Calculated properties

Task: estimate the r2SCAN+D3(BJ) result for vacancy-ordered double perovskite Rb2SnCl6 (Fm-3m).
Answer: static k value 6

Task: estimate the DFT-r2SCAN result for BaCu2GaGe (I-4m2).
Answer: E_f -0.2 eV per atom